First-principles data

V₂Mn in I4/mmm (-1% biaxial strain parallel to (110)) was studied in hybrid DFT (HSE06), where its average volume per atom equals 11.8 A^3/atom. KLiTa2O6 in Fm-3m was studied in DFT (PBEsol), where its polycrystalline shear modulus in the Voigt-Reuss-Hill approximation equals 119.9 GPa, its polycrystalline Young's modulus (Hill) equals 301.4 GPa, its Γ-point frequency of the computational cell's topmost phonon branch equals 955.6 cm⁻¹, its ν_VRH equals 0.257, its longitudinal sound speed in the polycrystalline material equals 7.383 km s⁻¹ and its v_t (polycrystal) equals 4.221 km s⁻¹. Within DFT-LDA, ZnScAlSSe₃ in P1 is found to have an average volume per atom of 23.9 A^3/atom. Ru₅Al in P6̄m2 was studied in MACE-MPA-0 (machine-learned potential), where its heat of formation equals -0.11 eV per atom. PbCd₅Te₅S in R3 was studied in PBE0, where its theoretical band gap equals 1.42 eV. Al5AgS8 in F-43m was studied in PET-MAD-S 1.6 (machine-learned potential), where its heat of formation equals -1.15 eV per atom. La₃YAs₄ in Cmmm (lattice fixed to that of La₃YSb₄) was studied in DFT (PBEsol), where its lowest optical phonon frequency at Γ (imaginary shown as negative) equals 61.96 cm⁻¹. Within DFT (PBEsol), CoIn₄ in Pm3̄m (remark: without LO-TO splitting) is found to have a highest-frequency Γ mode without LO–TO splitting of 289 cm⁻¹. Within HSEsol+SOC, Pb₃MgS₄ in R3̄m is found to have a theoretical lowest direct bandgap of 0.628 eV. Within rSCAN, TaNb₂W₃C₃ in P3m1 is found to have an average volume per atom of 13.2 A^3/atom. V2Pb in I4/mmm (on the lattice of Ta2Pb) was studied in DFT (PBEsol), where its N(E) within ~0.2 eV of E_F equals 0.874 states/eV per atom and its mean Fermi speed equals 2.707 10⁵ m/s. Ta₂In in I4/mmm (lattice fixed to that of V₂In) was studied in DFT (PBEsol) (remark: without LO-TO splitting), where its highest-frequency Γ mode without LO–TO splitting equals 235 cm⁻¹. SrRhGe₃ in I4mm (external pressure of 10 GPa) was studied in SevenNet-0 (machine-learned potential) (remark: without LO-TO splitting), where its highest-frequency Γ mode without LO–TO splitting equals 253 cm⁻¹. Within LAK, Ti₇Au in P4/mmm is found to have a theoretical band gap of 0.00 eV. Within DFT-LDA, Sr2PBr in I41/amd is found to have an average volume per atom of 28.9 A^3/atom. Within MACE-MPA-0 (machine-learned potential), Co₃Al in Fm3̄m is found to have an average volume per atom of 11.5 A^3/atom. Ag₂GeSiSe₄ in Fmm2 was studied in hybrid DFT (HSE06), where its average volume per atom equals 25.2 A^3/atom. Within DFT (PBEsol), Ba3Ti2S7 in I4/mmm (at 0.5 GPa) is found to have a N(E) within ~0.4 eV of E_F of 0.263 states/eV per atom. AlGaN₂ in R3m (+1.6% biaxial strain parallel to (0001), zero out-of-plane strain) was studied in DFT (PBEsol), where its static dielectric constant κ equals 9.8. Within DFT (PBEsol), Nb₆BiSb in Pm3̄ is found to have an average volume per atom of 18.3 A^3/atom. Within DFT (r2SCAN), elpasolite Rb₂NaInF₆ is found to have an average volume per atom of 16.2 A^3/atom. Within PET-OMat-S (machine-learned potential), In₂Al₂P₃Bi in Amm2 is found to have a heat of formation of -0.21 eV per atom. Pt₃Si₂ in R3̄m was studied in optPBE-vdW, where its N(E) within ~0.2 eV of E_F equals 0.559 states/eV per atom. Y₂Mn₂CoCuGe₄ in C222 was studied in hybrid DFT (HSE06), where its net spin moment equals 0.96 μ_B/atom.